We ran DFT (r2SCAN) on GdLu(PO4)2 (I-4m2) and found that its net moment is 0.58 μB/atom.